{"compound": "4H-silicon carbide", "system": "phosphorus substitutional on silicon paired with a chlorine substitutional on carbon, 4H polytype, charge -1, spin 1/2, on the hexagonal site of C and the quasi-cubic site of Si, about C1 symmetry, nucleus: C with 4 Si at 1.88 to 1.90 Å, 4.42 Å from the atom with the most spin", "method": "HSE06", "¹³C hyperfine tensor eigenvalue with the smallest absolute value [MHz]": 24.1, "middle principal component of the carbon-13 HFC tensor (ordered by magnitude) [MHz]": 24.2, "largest-magnitude principal value of the ¹³C hyperfine tensor [MHz]": 28.6, "core-polarization correction to the ¹³C Fermi-contact hyperfine coupling [MHz]": -0.95}
{"compound": "diamond (carbon)", "system": "substitutional antimony, charge 0, spin 1/2, about C3v symmetry, nucleus: C with 3 C at 1.51 Å and 1 Sb at 1.89 Å, 1.89 Å from the atom with the most spin", "method": "HSE06", "remark": "the cell is far too small for this state", "¹³C hyperfine tensor eigenvalue with the smallest absolute value [MHz]": 44.9, "middle principal component of the carbon-13 HFC tensor (ordered by magnitude) [MHz]": 44.9, "largest-magnitude principal value of the ¹³C hyperfine tensor [MHz]": 47.4, "core-polarization correction to the ¹³C Fermi-contact hyperfine coupling [MHz]": 0.11}